Computed values

At the vdW-DF3-opt2 level, the (0001) surface of YGa3 (space group No. 166) (thickness t = 9.2 Å) shows a work function of 3.84 eV.
According to HSE06 hybrid DFT, a neutral Al-site vacancy (5-fold site) in Y4Al4O11 (space group No. 6) (38 atoms per supercell) has an average outward displacement of the defect's nearest neighbors of 0.105 angstrom and a displacement d_max of the most displaced host atom of 0.294 angstrom.
According to r2SCAN meta-GGA, HfTiBr5I (space group No. 8) has a total magnetic moment per atom of 0.25 μB per atom.
According to SG4, Y3ScSb3Te (space group No. 38) (remark: doubtful: it includes the strain energy of another functional's geometry) has a heat of formation of -1.19 eV/atom.